Calculated properties

LDA gives the (100) face of AlSiSrZn2 (No. 107) (8.5 Å thick film) a work function of 3.2 eV.
SevenNet-0 (machine-learned potential) gives a sheet of Hf2ZrTiSe8 (P2) (1 layer) (remark: doubtful: it includes the strain energy of another functional's geometry) a formation energy of -1.3 eV/atom.